Calculated properties

the reaction N2H4* → 2 NH2* on Ru(10-15) precovered with 2.4 Me-amd per nm² (1.69 nm² cell, Me-amd: N,N'-dimethylacetamidinate) was studied in harmonic transition-state theory on r2SCAN+rVV10//rev-vdW-DF2 (remark: the same calculation in rev-vdW-DF2 missed its lab check on clean surfaces' barriers; any barrier to entering the layer is left out), where its log10 of the reactive sticking probability at 300 °C, assuming no blocking by the layer equals 0.0.